Computed values

zirconium interstitial in amorphous NbN, atom relaxed after insertion at the largest voids, unweighted mean over sites; PBEsol on r2SCAN geometries (remark: not checked against measurements; a learned potential made the glass; an estimate, as the glass settled further at some sites); solution energy with bulk zirconium as the reference state: -1.23 eV
beta-Si3N4 (space group P63/m), Hg on the Si site (Hg_Si), charge 0, spin 1, about Cs symmetry, nucleus: Si with 4 N at 1.72 to 1.73 Å, 1.73 Å from the atom with the most spin; DD-PBE0 on HSE06 geometries (remark: the isotropic part lacks core polarization); Fermi-contact hyperfine coupling a for silicon-29: 13.6 MHz; ²⁹Si anisotropic hyperfine parameter b (with A∥ = a + 2b): -0.23 MHz